Simulation summary

We ran DFT (PBE) on Cs2Rh3Pb5 [R-3m] and found that its V/N is 40.1 Å^3/atom.